[TM] monoclinic InGaLu2O6 (No. 12) (remark: doubtful: it includes the strain energy of another functional's geometry): energy of mixing from GaLuO3 and InLuO3 in the Cmcm structure = 11.27 meV/atom
[GGA-PBEsol] AgBSe2, Ga substitutional on B in a sheet, 1 in every 8 substituted: substitution energy = -0.83 eV
[HSE] orthorhombic Ga5AlP2As4 (No. 25), neutral antisite Al on the Ga sublattice (site 4 of 5), 24-atom cell, chemical potentials of the pure elements (remark: doubtful: it includes the strain energy of another functional's geometry): formation energy = -0.38 eV
[PET-OMat-S (machine-learned potential)] orthorhombic K2TlBr3 (No. 71), (010) facet, 9.8 Å slab: surface energy = 0.09 J/m²